Relaxed structures from a DFT study of S substituting for Al at the coincidence interface of IrAl(110) with O-terminated α-quartz SiO2(0001)

They can include metastable forms and reference structures, such as a clean host or a free molecule. Learned potentials proposed many of the starting structures, and made any amorphous part.

A periodic cell (Al62Ir63O72SSi30), relaxed in r2SCAN with the first 38 atoms held:
228
Lattice="0 8.4671 0 -14.9678 0 0 -0.5509 -0.9643 24.3807" pbc="T T T"
Al -13.237 5.798 0.03
Ir -11.654 3.869 0.143
Al -4.306 5.952 0.079
Ir -8.662 8.091 0.149
Ir -5.742 3.913 0.219
Ir -14.893 3.962 0.206
Ir -8.649 4.043 0.19
Ir -2.746 4.045 0.237
Ir -14.695 8.234 0.212
Ir -11.917 8.236 0.198
Ir -2.844 8.154 0.217
Ir -5.69 8.269 0.213
Si -12.215 1.579 21.498
Si -9.733 5.807 21.552
Si -14.733 5.739 21.717
Si -7.29 1.727 21.75
Si -2.18 1.705 21.793
Si -4.706 5.992 21.775
O -13.592 0.952 21.983
O -0.994 4.904 22.312
O -10.976 5.304 22.412
O -5.91 1.82 22.624
O -8.476 5.984 22.592
O -3.346 6.146 22.655
O -8.473 1.477 22.832
O -11.264 1.665 22.831
O -3.3 1.253 22.92
O -0.937 1.65 22.893
O -5.817 5.534 22.92
O -13.713 5.913 22.992
Al -14.182 0.908 23.604
Al -2.096 5.154 23.636
Al -4.886 0.878 23.799
Al -7.585 5.045 23.811
Al -10.874 5.057 24.145
Al -10.785 0.637 24.218
Al -1.925 0.715 24.338
Al -7.863 0.76 24.372
Ir -8.783 1.663 2.145
Al -13.24 3.763 2.093
Al -10.245 3.79 2.137
Al -10.271 8.012 2.074
Al -1.266 8.016 2.147
Ir -14.768 1.711 2.202
Ir -11.75 1.67 2.183
Ir -5.778 1.687 2.204
Ir -2.781 1.676 2.186
Al -7.267 3.8 2.169
Al -4.266 3.778 2.19
Al -1.295 3.812 2.228
Ir -14.744 5.902 2.192
Ir -11.767 5.898 2.16
Ir -8.787 5.914 2.178
Ir -5.783 5.912 2.19
Ir -2.765 5.935 2.235
Al -13.279 8.037 2.214
Al -7.263 8.006 2.163
Al -4.275 8.039 2.219
Al -13.259 1.686 4.25
Al -10.29 1.677 4.226
Al -7.275 1.676 4.23
Al -13.272 5.912 4.248
Al -10.268 5.913 4.238
Al -7.293 5.918 4.234
Al -4.276 1.681 4.257
Al -1.287 1.684 4.253
Ir -14.748 3.791 4.319
Ir -11.772 3.8 4.282
Ir -8.776 3.777 4.272
Ir -5.782 3.797 4.289
Ir -2.784 3.799 4.307
Al -4.279 5.921 4.251
Al -1.267 5.923 4.283
Ir -14.762 8.037 4.311
Ir -11.767 8.011 4.281
Ir -8.787 8.035 4.267
Ir -5.782 8.023 4.291
Ir -2.77 8.031 4.313
Ir -8.778 1.673 6.331
Ir -5.778 1.66 6.349
Ir -8.766 5.903 6.335
Ir -14.76 1.665 6.39
Ir -11.774 1.672 6.351
Ir -2.786 1.676 6.362
Al -10.278 3.794 6.4
Al -7.26 3.792 6.395
Al -4.304 3.793 6.394
Al -1.269 3.794 6.436
Ir -14.754 5.922 6.406
Ir -11.784 5.908 6.373
Ir -5.786 5.914 6.351
Ir -2.782 5.905 6.365
Al -10.296 8.023 6.39
Al -7.282 8.022 6.391
Al -4.264 8.024 6.416
Al -13.277 3.799 6.454
Al -13.267 8.025 6.453
Al -1.292 8.031 6.466
Al -10.248 1.675 8.447
Al -7.271 1.693 8.445
Ir -8.747 3.797 8.431
Ir -2.835 3.813 8.418
Al -10.228 5.925 8.409
Ir -8.782 8.03 8.417
Ir -5.804 8.021 8.448
Al -13.256 1.739 8.504
Al -4.276 1.669 8.502
Al -1.351 1.677 8.526
Ir -14.818 3.79 8.515
Ir -11.72 3.788 8.462
Ir -5.758 3.793 8.454
Al -7.26 5.893 8.515
Al -4.299 5.932 8.478
Al -1.315 5.942 8.526
Ir -2.807 8.032 8.49
Ir -14.743 8.06 8.541
Ir -11.774 8.058 8.498
Al -13.312 5.867 8.611
Ir -11.598 5.893 10.444
Ir -5.785 1.631 10.47
Ir -14.732 1.727 10.55
Ir -11.729 1.684 10.545
Ir -8.783 1.672 10.479
Ir -8.747 5.927 10.519
Ir -5.775 5.865 10.543
Al -7.319 -0.41 10.599
Ir -2.887 1.456 10.62
Al -10.256 3.8 10.639
Ir -14.984 5.909 10.611
Ir -2.867 6.068 10.564
Ir -1.502 3.751 10.847
Ir -4.158 3.787 10.885
Ir -13.283 7.814 10.945
Al -7.224 3.624 11.145
Al -10.291 7.942 11.118
Al -1.149 -0.359 11.337
Al -4.51 7.895 11.339
S -13.217 1.194 12.16
Al -7.244 5.891 12.529
Al -9.83 1.642 12.617
Al -4.589 1.803 12.603
Al -12.641 5.786 12.633
Al -2.032 5.223 12.792
Al -1.087 2.295 12.911
O -10.313 -0.033 13.009
O -7.498 4.164 13.011
O -4.845 0.008 13.107
O -1.116 0.332 13.103
O -13.11 4.241 13.203
O -2.251 3.723 13.783
O -2.028 6.524 13.945
O -6.863 6.881 13.853
O -9.424 2.575 13.978
O -12.02 6.663 13.984
O -14.859 2.496 14.144
O -4.503 2.479 14.168
Si -5.827 -0.487 14.363
Si -8.37 3.715 14.359
Si -11.076 7.87 14.386
Si -13.801 3.637 14.521
Si -1.348 7.876 14.477
Si -3.491 3.504 14.844
O -6.665 0.778 14.907
O -9.14 5.029 14.885
O -11.892 0.641 15.019
O -14.607 4.852 15.235
O -4.252 4.886 15.171
O -2.235 0.428 15.377
O -15.039 7.44 15.405
O -9.915 7.451 15.436
O -7.328 3.237 15.496
O -12.678 3.072 15.564
O -4.912 7.405 15.559
Si -6.893 1.813 16.127
Si -9.441 6.058 16.101
Si -12.08 1.724 16.209
O -2.79 2.92 16.17
Si -14.577 6.104 16.229
Si -4.478 6.035 16.285
Si -2.188 1.485 16.6
O -10.638 1.988 16.893
O -13.106 6.329 16.852
O -8.09 6.302 16.947
O -5.533 2.004 16.976
O -8.072 1.274 17.086
O -0.697 1.707 17.131
O -10.6 5.485 17.068
O -3.105 6.304 17.068
O -13.092 1.152 17.345
O -5.592 5.58 17.359
O -0.606 5.73 17.459
O -3.173 0.961 17.767
Si -9.474 1.439 17.867
Si -11.985 5.748 17.863
Si -7.048 5.726 18.03
Si -14.461 1.408 18.156
Si -4.636 1.48 18.211
Si -2.042 5.821 18.169
O -9.849 -0.004 18.488
O -12.437 4.346 18.529
O -7.5 4.274 18.564
O -5.368 0.217 18.87
O -2.525 4.434 18.861
O -14.853 0.082 18.998
O -11.791 6.824 19.049
O -9.306 2.474 19.098
O -14.327 2.661 19.169
O -4.475 2.675 19.286
O -7 6.711 19.32
O -1.969 6.918 19.344
Si -10.796 -0.547 19.684
Si -8.434 3.661 19.731
Si -13.297 3.762 19.765
Si -6.212 -0.535 20
Si -0.952 -0.518 20.042
Si -3.513 3.777 19.953
O -11.6 0.69 20.305
O -9.393 4.785 20.344
O -14.109 4.974 20.448
O -4.483 4.88 20.638
O -7.225 0.484 20.718
O -1.909 0.635 20.654
O -12.369 3.07 20.883
O -7.494 3.097 20.928
O -9.94 7.257 20.871
O -2.622 3.079 21.116
O -5.169 7.381 21.122
O -15.16 7.217 21.248

A periodic cell (Al62Ir63O72SSi30), relaxed in r2SCAN with the first 38 atoms held:
228
Lattice="0 8.4671 0 -14.9678 0 0 -0.5509 -0.9643 24.3807" pbc="T T T"
Al -13.237 5.798 0.03
Ir -11.654 3.869 0.143
Al -4.306 5.952 0.079
Ir -8.662 8.091 0.149
Ir -5.742 3.913 0.219
Ir -14.893 3.962 0.206
Ir -8.649 4.043 0.19
Ir -2.746 4.045 0.237
Ir -14.695 8.234 0.212
Ir -11.917 8.236 0.198
Ir -2.844 8.154 0.217
Ir -5.69 8.269 0.213
Si -12.215 1.579 21.498
Si -9.733 5.807 21.552
Si -14.733 5.739 21.717
Si -7.29 1.727 21.75
Si -2.18 1.705 21.793
Si -4.706 5.992 21.775
O -13.592 0.952 21.983
O -0.994 4.904 22.312
O -10.976 5.304 22.412
O -5.91 1.82 22.624
O -8.476 5.984 22.592
O -3.346 6.146 22.655
O -8.473 1.477 22.832
O -11.264 1.665 22.831
O -3.3 1.253 22.92
O -0.937 1.65 22.893
O -5.817 5.534 22.92
O -13.713 5.913 22.992
Al -14.182 0.908 23.604
Al -2.096 5.154 23.636
Al -4.886 0.878 23.799
Al -7.585 5.045 23.811
Al -10.874 5.057 24.145
Al -10.785 0.637 24.218
Al -1.925 0.715 24.338
Al -7.863 0.76 24.372
Al -13.235 3.762 2.092
Al -10.239 3.787 2.139
Al -10.266 8.011 2.075
Al -1.264 8.017 2.146
Ir -14.763 1.71 2.201
Ir -11.742 1.669 2.187
Ir -8.777 1.661 2.151
Ir -5.777 1.685 2.209
Ir -2.78 1.675 2.187
Al -7.264 3.797 2.174
Al -4.268 3.777 2.193
Al -1.293 3.811 2.227
Ir -14.74 5.904 2.188
Ir -11.761 5.897 2.159
Ir -8.78 5.911 2.182
Ir -5.782 5.91 2.193
Ir -2.764 5.934 2.234
Al -13.273 8.038 2.214
Al -7.261 8.005 2.166
Al -4.275 8.038 2.221
Al -10.282 1.673 4.236
Al -7.27 1.673 4.245
Al -13.263 5.911 4.244
Al -10.257 5.909 4.238
Al -7.286 5.912 4.246
Al -13.248 1.685 4.254
Al -4.272 1.68 4.262
Al -1.28 1.685 4.251
Ir -14.739 3.791 4.309
Ir -11.762 3.798 4.287
Ir -8.768 3.768 4.284
Ir -5.779 3.793 4.301
Ir -2.78 3.798 4.305
Al -4.278 5.918 4.256
Al -1.263 5.923 4.275
Ir -14.755 8.039 4.306
Ir -11.759 8.009 4.282
Ir -8.779 8.031 4.272
Ir -5.777 8.019 4.297
Ir -2.766 8.03 4.313
Ir -8.761 5.896 6.341
Ir -14.751 1.672 6.39
Ir -11.759 1.656 6.371
Ir -8.774 1.657 6.351
Ir -5.765 1.658 6.36
Ir -2.774 1.678 6.362
Al -13.263 3.795 6.439
Al -10.255 3.784 6.408
Al -7.262 3.786 6.43
Al -4.291 3.791 6.405
Al -1.263 3.794 6.42
Ir -14.749 5.919 6.384
Ir -11.765 5.916 6.37
Ir -5.777 5.906 6.365
Ir -2.774 5.905 6.363
Al -13.253 8.026 6.449
Al -10.283 8.018 6.394
Al -7.272 8.013 6.402
Al -4.26 8.022 6.423
Al -1.285 8.033 6.454
Al -7.246 1.682 8.443
Ir -11.742 3.804 8.415
Ir -2.797 3.81 8.424
Al -10.237 5.888 8.434
Ir -8.787 8.011 8.414
Al -13.249 1.71 8.515
Al -10.275 1.688 8.503
Al -4.247 1.667 8.515
Al -1.308 1.685 8.526
Ir -14.792 3.822 8.5
Ir -8.729 3.775 8.45
Ir -5.725 3.793 8.474
Al -13.29 5.899 8.549
Al -7.264 5.88 8.528
Al -4.268 5.93 8.492
Al -1.302 5.938 8.523
Ir -14.735 8.037 8.514
Ir -5.795 8.01 8.463
Ir -2.79 8.039 8.478
Ir -11.75 8.024 8.555
Ir -8.751 1.623 10.466
Ir -5.749 1.629 10.472
Ir -14.776 1.68 10.507
Ir -11.731 1.866 10.541
Ir -11.693 5.775 10.467
Ir -5.763 5.853 10.543
Ir -8.797 5.968 10.515
Ir -2.819 1.465 10.642
Ir -14.831 5.924 10.583
Ir -2.807 6.105 10.574
Al -7.336 8.045 10.592
Ir -13.229 -0.409 10.843
Ir -4.109 3.791 10.911
Ir -1.465 3.767 10.895
Al -7.229 3.613 11.079
Al -10.503 7.978 11.081
Al -13.635 3.777 11.259
Al -4.511 7.899 11.323
Al -1.053 -0.393 11.387
S -10.941 3.823 11.437
Al -7.172 5.891 12.516
Al -9.65 1.561 12.647
Al -4.557 1.801 12.6
Al -12.999 6.138 12.562
Al -2.142 5.176 12.821
Al -1.099 2.207 12.883
O -10.39 -0.035 12.983
O -7.568 4.187 12.956
O -13.346 4.369 13.03
O -4.845 0.003 13.101
O -1.108 0.283 13.144
O -2.253 3.675 13.832
O -6.86 6.871 13.867
O -14.789 2.453 14.039
O -9.317 2.467 14.04
O -2.064 6.484 13.973
O -12.195 6.724 13.965
O -4.526 2.456 14.179
Si -8.351 3.702 14.347
Si -5.821 -0.486 14.36
Si -11.168 7.88 14.355
Si -13.828 3.646 14.454
Si -1.388 7.836 14.506
O -6.667 0.771 14.911
Si -3.517 3.474 14.866
O -9.179 4.975 14.887
O -11.929 0.671 15
O -14.6 4.839 15.211
O -4.268 4.87 15.174
O -2.262 0.408 15.395
O -12.605 3.14 15.397
O -15.074 7.408 15.429
O -10.009 7.393 15.376
O -7.254 3.276 15.457
O -4.897 7.404 15.549
Si -12.087 1.792 16.147
Si -6.891 1.836 16.106
Si -9.483 6.034 16.073
O -2.848 2.894 16.209
Si -14.594 6.075 16.238
Si -4.492 6.029 16.28
Si -2.233 1.461 16.622
O -10.664 2.034 16.869
O -13.126 6.314 16.855
O -8.133 6.31 16.917
O -8.107 1.327 17.039
O -5.547 2.006 16.985
O -0.744 1.718 17.142
O -10.624 5.464 17.064
O -3.121 6.285 17.073
O -13.139 1.279 17.272
O -5.627 5.598 17.342
O -0.623 5.662 17.448
O -3.206 0.922 17.789
Si -9.5 1.468 17.839
Si -11.998 5.741 17.866
Si -7.087 5.737 18.006
Si -14.485 1.441 18.143
Si -4.664 1.47 18.221
Si -2.053 5.806 18.171
O -9.875 0.019 18.454
O -12.452 4.339 18.524
O -7.531 4.28 18.539
O -5.417 0.216 18.866
O -2.539 4.432 18.876
O -14.83 0.095 18.978
O -11.796 6.83 19.036
O -9.327 2.481 19.086
O -14.356 2.674 19.177
O -4.485 2.662 19.297
O -7.041 6.711 19.305
O -1.943 6.929 19.317
Si -10.795 -0.541 19.668
Si -8.443 3.659 19.721
Si -13.307 3.761 19.768
Si -6.242 -0.547 20
Si -0.932 -0.508 20.027
Si -3.527 3.768 19.963
O -11.6 0.688 20.304
O -9.396 4.776 20.351
O -14.107 4.98 20.447
O -1.89 0.644 20.645
O -4.494 4.871 20.644
O -7.243 0.468 20.735
O -9.934 7.249 20.845
O -12.373 3.067 20.877
O -7.489 3.083 20.903
O -2.628 3.078 21.122
O -5.18 7.368 21.103
O -15.15 7.217 21.233

A periodic cell (Al62Ir63O72SSi30), relaxed in r2SCAN with the first 38 atoms held:
228
Lattice="0 8.4671 0 -14.9678 0 0 -0.5509 -0.9643 24.3807" pbc="T T T"
Al -13.237 5.798 0.03
Ir -11.654 3.869 0.143
Al -4.306 5.952 0.079
Ir -8.662 8.091 0.149
Ir -5.742 3.913 0.219
Ir -14.893 3.962 0.206
Ir -8.649 4.043 0.19
Ir -2.746 4.045 0.237
Ir -14.695 8.234 0.212
Ir -11.917 8.236 0.198
Ir -2.844 8.154 0.217
Ir -5.69 8.269 0.213
Si -12.215 1.579 21.498
Si -9.733 5.807 21.552
Si -14.733 5.739 21.717
Si -7.29 1.727 21.75
Si -2.18 1.705 21.793
Si -4.706 5.992 21.775
O -13.592 0.952 21.983
O -0.994 4.904 22.312
O -10.976 5.304 22.412
O -5.91 1.82 22.624
O -8.476 5.984 22.592
O -3.346 6.146 22.655
O -8.473 1.477 22.832
O -11.264 1.665 22.831
O -3.3 1.253 22.92
O -0.937 1.65 22.893
O -5.817 5.534 22.92
O -13.713 5.913 22.992
Al -14.182 0.908 23.604
Al -2.096 5.154 23.636
Al -4.886 0.878 23.799
Al -7.585 5.045 23.811
Al -10.874 5.057 24.145
Al -10.785 0.637 24.218
Al -1.925 0.715 24.338
Al -7.863 0.76 24.372
Al -13.236 3.764 2.091
Al -10.238 3.792 2.137
Al -10.266 8.016 2.078
Al -1.267 8.019 2.147
Ir -14.766 1.712 2.2
Ir -11.741 1.672 2.183
Ir -8.776 1.663 2.154
Ir -5.779 1.685 2.212
Ir -2.783 1.675 2.188
Al -7.263 3.801 2.173
Al -4.27 3.778 2.193
Al -1.296 3.811 2.225
Ir -14.74 5.905 2.186
Ir -11.759 5.902 2.158
Ir -8.78 5.916 2.187
Ir -5.784 5.914 2.195
Ir -2.767 5.935 2.234
Al -13.273 8.041 2.216
Al -7.261 8.008 2.172
Al -4.278 8.039 2.224
Al -13.25 1.689 4.249
Al -10.282 1.682 4.234
Al -13.261 5.917 4.242
Al -10.255 5.92 4.247
Al -7.27 1.678 4.252
Al -4.273 1.679 4.267
Al -1.288 1.684 4.254
Ir -14.743 3.793 4.303
Ir -11.761 3.805 4.276
Ir -8.77 3.782 4.283
Ir -5.78 3.797 4.297
Ir -2.783 3.796 4.304
Al -7.291 5.92 4.255
Al -4.279 5.919 4.257
Al -1.266 5.925 4.269
Ir -14.758 8.042 4.303
Ir -11.754 8.017 4.284
Ir -8.78 8.04 4.29
Ir -5.779 8.018 4.307
Ir -2.771 8.031 4.317
Ir -14.759 1.669 6.385
Ir -11.761 1.681 6.354
Ir -8.782 1.702 6.36
Ir -5.765 1.664 6.358
Ir -2.78 1.673 6.379
Al -13.27 3.801 6.419
Al -10.263 3.807 6.413
Al -7.26 3.795 6.421
Al -4.291 3.783 6.404
Al -1.266 3.791 6.417
Ir -14.755 5.921 6.375
Ir -11.762 5.918 6.365
Ir -8.76 5.898 6.376
Ir -5.78 5.895 6.367
Ir -2.772 5.901 6.358
Al -13.257 8.033 6.434
Al -10.276 8.035 6.423
Al -7.266 8.027 6.414
Al -4.266 8.025 6.441
Al -1.29 8.032 6.457
Al -7.271 1.691 8.421
Ir -11.742 3.811 8.434
Ir -2.802 3.822 8.421
Ir -8.762 8.078 8.406
Al -13.252 1.72 8.488
Al -10.299 1.69 8.519
Al -1.316 1.686 8.542
Ir -14.79 3.811 8.488
Ir -8.749 3.839 8.52
Ir -5.749 3.759 8.472
Al -13.307 5.906 8.51
Al -4.263 5.932 8.461
Al -1.291 5.937 8.536
Al -10.235 5.957 8.495
Ir -14.734 8.038 8.514
Ir -11.781 8.049 8.504
Ir -5.766 8.003 8.456
Ir -2.777 8.024 8.49
Al -4.27 1.66 8.568
Al -7.237 5.926 8.552
Ir -5.898 1.522 10.502
Ir -14.736 1.698 10.499
Ir -8.767 1.737 10.497
Ir -11.795 5.803 10.451
Ir -5.697 5.758 10.524
Ir -11.769 1.772 10.578
Al -10.23 3.901 10.615
Ir -14.8 5.833 10.581
Ir -2.813 6.018 10.564
Ir -8.697 6.258 10.563
Ir -2.847 1.36 10.658
Ir -4.126 3.683 10.861
Ir -1.459 3.694 10.874
Ir -13.335 8.024 10.917
Al -7.185 3.68 11.043
Al -13.321 3.731 11.217
Al -10.751 7.925 11.215
Al -4.522 7.812 11.326
Al -1.03 -0.433 11.362
S -7.83 -0.135 11.388
Al -7.05 5.882 12.53
Al -10.227 1.723 12.562
Al -4.57 1.757 12.588
Al -12.883 6.064 12.609
Al -2.07 5.169 12.798
Al -1.079 2.205 12.89
O -7.573 4.185 12.907
O -10.453 -0.022 13.019
O -13.18 4.287 13.026
O -4.859 -0.031 13.086
O -1.083 0.286 13.122
O -9.54 2.621 13.842
O -2.239 3.672 13.809
O -14.767 2.46 14.037
O -2.013 6.48 13.951
O -12.165 6.685 14.042
O -6.721 6.711 13.97
O -4.52 2.453 14.152
Si -8.437 3.703 14.254
Si -5.778 -0.539 14.384
Si -13.776 3.632 14.438
Si -11.167 7.872 14.41
Si -1.355 7.84 14.489
Si -3.509 3.474 14.839
O -6.672 0.692 14.909
O -9.165 5.01 14.858
O -11.947 0.662 15.038
O -14.538 4.879 15.122
O -4.252 4.871 15.157
O -2.236 0.414 15.369
O -12.599 3.133 15.439
O -7.385 3.161 15.355
O -15.053 7.421 15.432
O -9.986 7.419 15.417
O -4.807 7.433 15.574
Si -6.924 1.786 16.07
Si -9.464 6.035 16.073
Si -12.083 1.787 16.186
O -2.836 2.894 16.181
Si -14.563 6.071 16.206
Si -4.457 6.025 16.275
Si -2.229 1.459 16.604
O -10.643 2.026 16.873
O -5.579 2.021 16.942
O -13.107 6.307 16.852
O -8.116 6.299 16.92
O -8.101 1.277 17.05
O -0.744 1.704 17.146
O -10.606 5.452 17.059
O -3.085 6.253 17.071
O -13.126 1.288 17.319
O -5.608 5.598 17.324
O -0.594 5.614 17.402
O -3.23 0.929 17.75
Si -9.487 1.453 17.85
Si -11.981 5.731 17.862
Si -7.062 5.736 18.003
Si -14.49 1.451 18.16
Si -4.683 1.494 18.181
Si -2.007 5.781 18.156
O -9.875 0.012 18.467
O -12.444 4.33 18.522
O -7.507 4.282 18.544
O -5.422 0.248 18.861
O -2.5 4.42 18.882
O -14.815 0.108 19.003
O -11.787 6.816 19.038
O -9.307 2.48 19.083
O -14.376 2.696 19.182
O -4.487 2.695 19.246
O -7.016 6.717 19.295
O -1.893 6.915 19.291
Si -10.799 -0.547 19.675
Si -8.43 3.663 19.72
Si -13.308 3.767 19.767
Si -3.521 3.773 19.948
Si -6.23 -0.536 19.994
Si -0.924 -0.508 20.034
O -11.605 0.685 20.304
O -9.388 4.781 20.347
O -14.099 4.993 20.444
O -1.898 0.633 20.649
O -4.483 4.879 20.636
O -7.241 0.468 20.735
O -12.377 3.066 20.875
O -7.485 3.088 20.909
O -9.937 7.252 20.855
O -2.642 3.068 21.114
O -5.172 7.371 21.098
O -15.154 7.22 21.249

A periodic cell (Al62Ir63O72SSi30), relaxed in r2SCAN with the first 38 atoms held:
228
Lattice="0 8.4671 0 -14.9678 0 0 -0.5509 -0.9643 24.3807" pbc="T T T"
Al -13.237 5.798 0.03
Ir -11.654 3.869 0.143
Al -4.306 5.952 0.079
Ir -8.662 8.091 0.149
Ir -5.742 3.913 0.219
Ir -14.893 3.962 0.206
Ir -8.649 4.043 0.19
Ir -2.746 4.045 0.237
Ir -14.695 8.234 0.212
Ir -11.917 8.236 0.198
Ir -2.844 8.154 0.217
Ir -5.69 8.269 0.213
Si -12.215 1.579 21.498
Si -9.733 5.807 21.552
Si -14.733 5.739 21.717
Si -7.29 1.727 21.75
Si -2.18 1.705 21.793
Si -4.706 5.992 21.775
O -13.592 0.952 21.983
O -0.994 4.904 22.312
O -10.976 5.304 22.412
O -5.91 1.82 22.624
O -8.476 5.984 22.592
O -3.346 6.146 22.655
O -8.473 1.477 22.832
O -11.264 1.665 22.831
O -3.3 1.253 22.92
O -0.937 1.65 22.893
O -5.817 5.534 22.92
O -13.713 5.913 22.992
Al -14.182 0.908 23.604
Al -2.096 5.154 23.636
Al -4.886 0.878 23.799
Al -7.585 5.045 23.811
Al -10.874 5.057 24.145
Al -10.785 0.637 24.218
Al -1.925 0.715 24.338
Al -7.863 0.76 24.372
Al -13.231 3.763 2.095
Al -10.235 3.789 2.14
Al -10.263 8.012 2.077
Al -1.262 8.018 2.147
Ir -14.759 1.711 2.205
Ir -11.737 1.67 2.188
Ir -8.771 1.66 2.158
Ir -5.774 1.687 2.212
Ir -2.776 1.678 2.19
Al -7.26 3.8 2.175
Al -4.265 3.779 2.196
Al -1.289 3.813 2.229
Ir -14.734 5.904 2.193
Ir -11.756 5.897 2.162
Ir -8.775 5.914 2.187
Ir -5.777 5.913 2.197
Ir -2.76 5.935 2.237
Al -13.27 8.039 2.215
Al -7.257 8.007 2.168
Al -4.272 8.041 2.223
Al -10.272 1.677 4.237
Al -13.255 5.912 4.247
Al -10.249 5.912 4.244
Al -13.24 1.687 4.255
Al -7.261 1.679 4.251
Al -4.269 1.684 4.27
Al -1.276 1.686 4.253
Ir -14.731 3.792 4.318
Ir -11.753 3.798 4.29
Ir -8.761 3.777 4.291
Ir -5.775 3.798 4.307
Ir -2.774 3.801 4.309
Al -7.279 5.916 4.25
Al -4.271 5.922 4.259
Al -1.254 5.924 4.28
Ir -14.747 8.038 4.313
Ir -11.75 8.012 4.285
Ir -8.771 8.034 4.285
Ir -5.772 8.025 4.304
Ir -2.758 8.032 4.316
Ir -14.741 1.672 6.391
Ir -11.743 1.666 6.365
Ir -8.766 1.673 6.367
Ir -5.766 1.667 6.372
Ir -2.764 1.68 6.366
Al -10.253 3.792 6.424
Al -7.254 3.791 6.449
Al -4.283 3.795 6.408
Al -1.254 3.795 6.424
Ir -14.731 5.918 6.405
Ir -11.756 5.912 6.371
Ir -8.749 5.903 6.362
Ir -5.772 5.915 6.368
Ir -2.76 5.909 6.364
Al -13.242 8.026 6.447
Al -10.272 8.024 6.403
Al -7.268 8.027 6.419
Al -4.248 8.03 6.422
Al -13.24 3.799 6.452
Al -1.27 8.035 6.462
Ir -2.784 3.812 8.424
Al -10.23 5.91 8.428
Al -13.238 1.714 8.481
Al -10.217 1.691 8.511
Al -7.277 1.701 8.486
Al -4.241 1.671 8.513
Al -1.313 1.682 8.547
Ir -14.77 3.791 8.512
Ir -11.72 3.785 8.466
Ir -8.744 3.813 8.492
Ir -5.72 3.798 8.485
Al -7.247 5.891 8.548
Al -4.251 5.936 8.469
Al -1.278 5.937 8.523
Ir -11.75 8.04 8.515
Ir -8.777 8.015 8.455
Ir -5.782 8.027 8.455
Ir -2.771 8.038 8.483
Ir -14.717 8.059 8.53
Al -13.244 5.889 8.582
Ir -5.754 1.639 10.479
Ir -8.74 1.681 10.499
Ir -11.782 1.786 10.513
Ir -11.543 5.756 10.518
Ir -8.792 5.922 10.55
Ir -5.705 5.897 10.52
Ir -2.831 1.472 10.639
Ir -14.656 1.711 10.573
Ir -14.844 5.899 10.575
Ir -2.795 6.095 10.563
Al -7.276 8.037 10.595
Ir -4.086 3.797 10.914
Ir -1.434 3.77 10.887
Ir -13.154 7.831 10.917
Al -7.112 3.693 11.062
Al -13.317 3.86 11.074
Al -10.294 -0.388 11.288
Al -1.125 -0.381 11.351
Al -4.457 7.922 11.351
Al -10.215 3.629 11.476
S -13.124 1.118 12.23
Al -7.101 5.92 12.503
Al -4.605 1.822 12.618
Al -12.672 6.005 12.678
Al -2.121 5.2 12.812
Al -1.15 2.267 12.902
O -7.374 4.214 12.94
O -10.274 -0.197 13.012
O -13.176 4.267 12.961
O -4.772 0.016 13.124
O -1.082 0.308 13.113
O -9.739 3.232 13.146
O -2.297 3.699 13.81
O -6.738 6.829 13.874
O -2.031 6.51 13.958
O -14.865 2.546 14.078
Si -8.557 3.821 14.061
O -12.04 6.637 14.124
O -4.573 2.499 14.188
Si -5.756 -0.495 14.372
Si -13.784 3.661 14.405
Si -11.03 7.881 14.371
Si -1.364 7.87 14.487
O -9.114 5.144 14.804
O -6.659 0.726 14.877
Si -3.548 3.508 14.862
O -11.907 0.637 14.983
O -14.478 4.962 15.058
O -7.783 2.993 15.214
O -4.279 4.909 15.17
O -2.256 0.457 15.34
O -12.611 3.117 15.379
O -15.065 7.464 15.439
O -9.936 7.508 15.518
O -4.85 7.442 15.595
Si -7.065 1.786 16.012
Si -12.103 1.756 16.115
Si -9.437 6.088 16.081
O -2.85 2.932 16.192
Si -14.545 6.108 16.188
Si -4.466 6.051 16.302
Si -2.3 1.468 16.603
O -10.694 2.014 16.868
O -5.74 2.134 16.909
O -13.107 6.33 16.87
O -8.087 6.301 16.942
O -8.155 1.206 17.043
O -10.589 5.458 17.038
O -3.081 6.283 17.069
O -13.199 1.283 17.218
O -0.847 1.658 17.236
O -5.588 5.601 17.37
O -0.597 5.599 17.35
O -3.396 0.929 17.651
Si -9.534 1.437 17.836
Si -11.963 5.733 17.848
Si -7.053 5.733 18.029
Si -14.503 1.449 18.144
Si -4.81 1.564 18.117
Si -1.988 5.797 18.137
O -9.9 0.005 18.478
O -12.428 4.333 18.511
O -7.508 4.275 18.546
O -5.536 0.335 18.851
O -2.487 4.454 18.892
O -14.751 0.119 19.035
O -9.326 2.483 19.055
O -14.36 2.709 19.144
O -11.781 6.793 19.051
O -4.508 2.754 19.172
O -7.009 6.704 19.327
O -1.846 6.947 19.25
Si -10.81 -0.558 19.685
Si -8.445 3.653 19.707
Si -13.298 3.772 19.751
Si -3.529 3.784 19.924
Si -6.24 -0.525 20
Si -0.89 -0.494 20.033
O -11.615 0.675 20.311
O -9.389 4.773 20.353
O -14.096 4.99 20.445
O -1.878 0.637 20.648
O -4.486 4.875 20.643
O -7.259 0.433 20.786
O -12.379 3.062 20.867
O -7.492 3.069 20.888
O -9.939 7.254 20.866
O -2.668 3.048 21.089
O -5.146 7.377 21.075
O -15.155 7.22 21.259
